r2SCAN meta-GGA predicts that orthorhombic Al4As2O9 (Pbam) has a static dielectric constant κ of 8.6.
r2SCAN+rVV10 gives orthorhombic Pb2SnF6 (Aem2) a static dielectric constant κ of 29.6.
r2SCAN+rVV10 predicts that monoclinic rhodium tribromide (RhBr3) (C2/m) has a static dielectric constant κ of 6.7.
r2SCAN meta-GGA gives Na5Zr2F13 (C2/m) a static dielectric constant κ of 6.6.